Computed values

Compound & Symmetry & Case & Theory & Result \\
\hline
CsCd2BO3Cl2 & R32 & - & DFT-LDA & hole effective mass m$_h$* harmonically averaged over directions 2.021 mₑ; VRH shear modulus G 8.06 GPa; Hill-averaged Young's modulus 22.04 GPa; C11 65.78 GPa; C12 32.91 GPa; C13 20.73 GPa \\
YScTa & I4mm & - & SevenNet-l3i5 (machine-learned potential) & bulk modulus B$_0$ 92 GPa \\
NiIrSi$_2$ & Pmc2$_1$ & - & rev-vdW-DF2 & formation energy -0.58 eV atom⁻¹ \\
ordered SrSe$_{0.5}$S$_{2.5}$ & P1 & - & DFT (PBEsol) & bulk modulus B$_0$ 36 GPa \\
ordered Li$_3$As$_{0.5}$Sb$_{0.5}$ & P-6m2 & - & DFT (r2SCAN) & average electron effective mass 0.29 mₑ \\
Ge2S3Te & Pm & - & BEEF-vdW & density of states within about 0.2 eV of the Fermi energy 0.281 states/eV per atom \\
TlLi$_2$PO$_4$ & I-42m & ε_[100] = -0.5%, uniaxial & DFT (PBEsol) & lowest optical-branch frequency at the BZ center (negative for an imaginary mode) 67.43 cm⁻¹ \\
Bi$_3$AuNi & P2$_1$/m & - & mBEEF & density of states within about 0.2 eV of the Fermi energy 0.436 states/eV per atom \\
AgCuBaGeS$_3$Se & P1 & - & PET-OMat-S (machine-learned potential) & volume 24.8 Å^3/atom \\
NbVCu₂Ge₄ & P4mm & - & HSE12 & calculated energy gap 0.00 eV \\
CrYF$_6$ & R-3 & under biaxial strain of -4.5% in the (0001) plane, other dimensions fixed & DFT (r2SCAN) & maximum atom-resolved spin moment 2.550 μ_B; total energy per atom referenced to zero strain -3.482 meV/atom; mean in-plane normal stress in the tension-positive convention 0.108 GPa \\
VW$_3$C$_4$ & Cmm2 & - & hybrid DFT (HSE06) & volume 10.0 Å^3/atom \\
ZrYAs & P4/nmm & - & r2SCAN-L & formation energy -1.05 eV atom⁻¹ \\
Pt$_3$Mo & P6$_3$/mmc & - & hybrid DFT (HSE06) & density of states within about 0.4 eV of the Fermi energy 0.507 states/eV per atom \\
InGa4P2As3 & R3m & +1.2% biaxial strain in the (0001) plane & hybrid DFT (HSE06) & lowest optical-branch frequency at the BZ center (negative for an imaginary mode) 44.70 cm⁻¹ \\
ordered Ta$_{0.25}$Nb$_{0.75}$C & Pm-3m & - & DFT (r2SCAN) & calculated density 9.394 g/cm^3; average nearest-neighbor distance ⟨d$_{NN}$⟩ 2.239 Å; lattice parameter a 4.477 Å; average distance from the Nb site to its 6 nearest neighbors 2.239 Å \\
Al$_2$Y$_6$C & Fm-3m & - & LAK & volume 26.0 Å^3/atom \\
AlAgCs$_2$Cl$_6$ & Fm-3m & - & DFT (r2SCAN) & static dielectric constant 8.4 \\
tetragonal platinum(II) oxide & - & - & DFT (r2SCAN) & density of states within about 0.4 eV of the Fermi energy 0.215 states/eV per atom; VRH shear modulus G 43.62 GPa; Hill-averaged Young's modulus 122.5 GPa; C11 282.6 GPa; C12 132.6 GPa; C13 190.8 GPa \\
W2GeSi3 & P4/nmm & - & DFT (r2SCAN) & density of states within about 0.4 eV of the Fermi energy 0.127 states/eV per atom \\
B20 RuGe & P2$_1$3 & biaxially strained by +2.25% in the (111) plane & DFT (r2SCAN) & volume 14.8 Å^3/atom \\
FeSr$_2$O$_2$F$_2$ & I4/mmm & ε_[110] = -3.6%, uniaxial & DFT (r2SCAN) & density of states within about 0.2 eV of the Fermi energy 0.177 states/eV per atom; spin polarization ratio near the Fermi energy -69.80 %; maximum atom-resolved spin moment 3.277 μ_B; total energy per atom referenced to zero strain 11.52 meV/atom; tension-positive uniaxial stress -6.953 GPa \\
Cd2SiGePSbAs2 & P1 & - & DFT (r2SCAN) & calculated density 5.151 g/cm^3; average nearest-neighbor distance ⟨d$_{NN}$⟩ 2.415 Å; lattice parameter a 5.997 Å; b-axis lattice constant 6.021 Å; unit-cell parameter c 6.967 Å; average distance from Si to its 4 nearest neighbors 2.396 Å \\
TiGeO4 & I-4m2 & +1.2% biaxial strain in the (001) plane & DFT (PBEsol) & lowest optical-branch frequency at the BZ center (negative for an imaginary mode) 178.6 cm⁻¹; direction-averaged lattice contribution to the thermal conductivity at 300 K 19.63 W/m·K; c-axis lattice thermal conductivity at 300 K 16.07 W/m·K \\